Computed values

formula; space group; method; computed minimum direct energy gap [eV]
Mg2O3Zn; #164; HSE06@PBE; 5.092